With DFT (PBE), we obtain for a film with its surfaces parallel to the (11-20) planes of NbSiTa (thickness t ≈ 8 Å) a lattice constant a of 5.458 Å, a lattice constant b of 5.811 Å, a mean distance to the nearest neighbour of 2.508 Å and a height between the outermost atoms of 7.417 Å. Calculations on a Cl-on-F substitution in B1 FRb (1 out of 16) with DFT (PBEsol) yield a lattice constant a of 5.682 Å, a mean distance from the doped site to its 6 nearest neighbours of 3.030 Å and a change in volume per atom of 3.926 %. Calculations on LaO6Sc2Y (Cm, monoclinic) with DFT-LDA yield a lattice constant a of 13.21 Å, a lattice constant b of 3.424 Å, a lattice constant c of 6.328 Å, a density of 5.431 g/cm³, a mean distance to the nearest neighbour of 2.081 Å and a β of the conventional cell of 117.9 °. Calculations on SeTeZr (R3m, rhombohedral) with PBE+D3(BJ) yield a lattice constant a of 3.760 Å, a lattice constant c of 19.87 Å, a density of 6.100 g/cm³, a mean distance to the nearest neighbour of 2.767 Å and a mean spacing of the layers of 6.622 Å.